Calculated properties

Q: What does r2SCAN meta-GGA give for W2RhIr2B5 (Imm2, orthorhombic)?
A: The B0 is 311 GPa.

Q: What does DFT (PBE) give for ScNiBN (P4/nmm, tetragonal)?
A: The B0 is 196 GPa.